r2SCAN+rVV10 gives InPd₂Sr (Pna2₁, #33) a shear modulus of 26 GPa and a Young's modulus of 72 GPa.

r²SCAN gives Cu₅Pd₆Ta (Cmmm, #65) a shear modulus of 61 GPa and a Young's modulus of 164 GPa.

r²SCAN predicts that PbCu₃ (Pmmn, #59) has a shear modulus of 28 GPa and a Young's modulus of 74 GPa.

r²SCAN gives MgRh6SiAs3 (P-6m2) a shear modulus of 66 GPa and a Young's modulus of 179 GPa.

r²SCAN predicts that RbLiSe (P4/nmm) has a shear modulus of 14 GPa and a Young's modulus of 35 GPa.

r2SCAN+rVV10 predicts that Sr5Bi2O2 (P4/mmm) has a shear modulus of 28 GPa and a Young's modulus of 70 GPa.

r²SCAN gives Sn₂Ni₄Sr (I4/mcm, #140) a shear modulus of 39 GPa and a Young's modulus of 105 GPa.

r²SCAN gives Sc₄Sb₃Se (Cmmm, #65) a shear modulus of 45 GPa and a Young's modulus of 113 GPa.

PBEsol predicts that zirconium digermanide (Cmcm, #63) has a shear modulus of 80 GPa and a Young's modulus of 197 GPa.

r2SCAN+D4 gives hexagonal GeSb4Te7 (P-3m1) (no spin) a shear modulus of 21.2 GPa and a Young's modulus of 51.8 GPa.

r2SCAN+rVV10 gives Cu2GaAlSe2S2 (C2) a shear modulus of 35 GPa and a Young's modulus of 91 GPa.

r²SCAN gives CuNi₂Ca₄C₅ (C2/m, #12) a shear modulus of 34 GPa and a Young's modulus of 90 GPa.